Computed values

## diamond cubic Si (space group Fd-3m), (Se<sub>Si</sub> + Au<sub>Si</sub>) complex, charge 0, spin 1/2, about Cs symmetry, nucleus: Au with 3 Si at 2.35 to 2.37 Å and 1 Se at 2.76 Å, part of the defect and with the most spin
DD-PBE0 on HSE06 geometries results
remark: sensitive to the k-mesh
Voronoi spin population of the atom: 0.189 electrons

## monoclinic HfO<sub>2</sub>, (Ca<sub>Hf</sub> + C<sub>O</sub>) complex, charge 0, spin 1, on the O site with 3 Hf at a mean 2.08 Å, about C1 symmetry, nucleus: Hf with 6 O at 2.10 to 2.17 Å and 1 C at 2.34 Å, 2.34 Å from the atom with the most spin
PBEsol on HSE06 geometries results
Voronoi spin population of the atom: 0.090 electrons

## rutile SnO2 (space group P42/mnm), Ag on Sn's site, charge -1, spin 1, about D2h symmetry, nucleus: Sn with 6 O at 2.06 to 2.07 Å, 5.86 Å from the atom with the most spin, mean of 12 alike
r2SCAN on HSE06 geometries results
Voronoi spin population of the atom: 0.000 electrons

## 4H-SiC, (Cl<sub>C</sub> + Al<sub>Si</sub>) complex, 4H polytype, charge +1, spin 1/2, on the hexagonal site of C and the hexagonal site of Si, about Cs symmetry, nucleus: C with 4 Si at 1.88 to 1.89 Å, 4.39 Å from the atom with the most spin
r2SCAN on HSE06 geometries results
Voronoi spin population of the atom: 0.015 electrons

## wurtzite GaN (space group P63mc), Mn on Ga's site next to O on N's site, charge 0, spin 5/2, about Cs symmetry, nucleus: Mn with 3 N at 2.05 Å and 1 O at 2.16 Å, part of the defect and with the most spin
r2SCAN on HSE06 geometries results
Voronoi spin population of the atom: 4.505 electrons

## diamond-cubic Ge, (Si<sub>Ge</sub> + S<sub>Ge</sub>) complex, at the measured lattice, charge +1, spin 1/2, about Cs symmetry, nucleus: Ge with 3 Ge at 2.42 Å, with the most spin
r2SCAN on HSE06 geometries results
Voronoi spin population of the atom: 0.472 electrons

## HfZrO<sub>4</sub> (space group Pc), (N<sub>O</sub> + Mg<sub>Hf</sub>) complex, polar orthorhombic phase, Hf and Zr in alternate (001) planes, charge +2, spin 1/2, on the O site with 2 Hf and 1 Zr at a mean 2.11 Å, about C1 symmetry, nucleus: Hf with 6 O at 2.06 to 2.24 Å and 1 N at 2.31 Å, 2.31 Å from the atom with the most spin
PBEsol on HSE06 geometries results
Voronoi spin population of the atom: 0.009 electrons

## monoclinic ZrO<sub>2</sub>, (Sc<sub>Zr</sub> + C<sub>O</sub>) complex, charge +1, spin 1, on the O site with 3 Zr at a mean 2.09 Å, about C1 symmetry, nucleus: Zr with 6 O at 2.04 to 2.33 Å and 1 C at 2.46 Å, 2.46 Å from the atom with the most spin
DD-PBE0 on HSE06 geometries results
Voronoi spin population of the atom: 0.091 electrons